Calculations on substitutional O$_2$ on the S site in freestanding single-layer 1T-HfS$_2$ with r2SCAN+rVV10 (remark: not checked against measurements) yield a zero-charge formation energy from gaseous O$_2$ and α-S of -3.69 eV.
Calculations on the etch step CH3Cl(g) → CH3 (on 1 O) + Cl (on 2 Zn) (CH3Cl breaking its C-Cl bond) on clean amorphous InGaZnO$_4$ surface (1.16 nm² slab cell) with transition-state theory on r2SCAN+rVV10 (remark: not checked against measurements; one patch of a glass that a learned potential made) yield a log10 of the rate per empty site in s⁻¹ for gas-phase reactant at 1 Torr crossing the barrier at 600 °C of 4.5, a log10 of the surface reaction rate constant in s⁻¹ at 25 °C, from the adsorbed state of 2.9, a log10 of the surface reaction rate constant in s⁻¹ at 250 °C, from the adsorbed state of 6.8 and a log10 of the surface reaction rate constant in s⁻¹ at 600 °C, from the adsorbed state of 9.0.
Calculations on interstitial H in amorphous In-Zn oxide (In:Zn = 1:1) (162-atom sample no. 7) with r2SCAN (remark: a learned potential made the glass; not checked against measurements; the RPA puts such levels lower in energy; the trap may ionise in a larger cell) yield an E$_C$ − ε(+1/-1) with each charge state at its lowest-energy site of -1.09 eV.
Calculations on gaseous SiH2(NMe3) (name: dihydrido(trimethylamine)silicon) with PBE0-D3(BJ)//ωB97X-D3(BJ) (remark: not checked against measurements) yield a first vertical ionization energy of 7.07 eV and an IP_ad of 6.46 eV.
Calculations on PFO(ads) → PO(ads) + F(ads) on the Rh(111) surface with r2SCAN+rVV10//rev-vdW-DF2 (remark: the same calculation in rev-vdW-DF2 missed its lab check; the slab's lower magnetic state isn't used) yield an activation energy from the adsorbed reactant of 0.98 eV.
With r2SCAN, we obtain for Pca21-phase HfO$_2$ doped with 3.12% Gd and 3.12% Sc (cation-site basis) and containing 1.56% compensating O vacancies (O-site basis) (stress-free, one Hf$_{30}$GdScO$_{63}$ SQS, homogeneous ferroelectric reversal, oxygen shifting across the cation planes via the Pbcm phase) (remark: not checked against measurements) an energy barrier for polarization reversal of 176.2 meV per formula unit, an energy difference between the reversed and initial states at fixed dopant positions of 3.6 meV per formula unit and a spontaneous polarisation along c, taken as half the switched charge of 68.3 μC/cm2.
With r2SCAN with HSE06 band edges, we obtain for a Co dopant on an Al site in ordered Ga$_{0.125}$Al$_{0.875}$N (space group Cm) (ordered alloy, Wyckoff position 2a, coordinated by 4 N at an average distance of 1.90 Å, chemical potentials referenced to the elemental phases) (remark: not checked against measurements) a formation energy with the Fermi level at midgap of 4.46 eV and a favored charge state for the Fermi level at the gap center of -1 e.
Calculations on the gas-phase dissociative electron attachment e⁻ + SiMe(OMe)3 → SiMe(OMe)2 + OCH3⁻ with PBE0-D3(BJ)//ωB97X-D3(BJ) (remark: not checked against measurements) yield a reaction threshold energy from thermochemistry at 0 K of 3.56 eV.
Calculations on CN/Mo$_5$Si$_3$(110) adlayer system with Si termination (slab cell with a surface area of 1.01 nm²) with rev-vdW-DF2 (remark: not checked against measurements; the surface itself rearranges; at best metastable in rev-vdW-DF2; lies above a mixture of thinner and denser layers in rev-vdW-DF2) yield a coverage-dependent average formation energy per adsorbate, θ = 11.9 nm⁻², relative to CH$_4$, NH$_3$ and H$_2$ in the gas phase of 2.98 eV.
With rev-vdW-DF2, we obtain for the reaction MoCp2* + O* → Mo(cyclo[CCHCHCHCH])(Cp)* + OH* on Mo(321) (remark: this method puts whole depositions too far uphill) a reaction energy with each species adsorbed separately of 0.20 eV.
Calculations on a neutral Cr atom interacting with a neutral Hf atom in vacuum (lowest-energy state found, with respect to the isolated atoms) with scalar-relativistic ωB97M-V (remark: not checked against measurements; lacks spin-orbit coupling, which matters here) yield a potential energy of interaction with the atoms 1 Å apart of 120.7 eV, a potential energy of interaction with the atoms 1.1 Å apart of 71.84 eV, a potential energy of interaction with the atoms 1.2 Å apart of 42.72 eV, a potential energy of interaction with the atoms 1.3 Å apart of 25.13 eV, a potential energy of interaction with the atoms 1.4 Å apart of 14.70 eV and a potential energy of interaction with the atoms 1.5 Å apart of 8.291 eV.
With PBEsol, we obtain for a free-standing 1.06 nm diameter [111] nanowire of CoAl (space group Pm-3m) (38 atoms per repeat, as Al19Co19) (remark: this method missed its lab check on elements' work functions) a Φ of 4.71 eV.